NaFeSb2O6 in R3 by HSE (remark: not the ground state) -> ρ$_{calc}$ 4.875 g cm⁻³, average distance from each atom to its closest neighbor 1.985 Å, cell length a 5.309 Å, unit-cell parameter c 17.51 Å, average distance from the Sb site to its 6 nearest neighbors 2.302 Å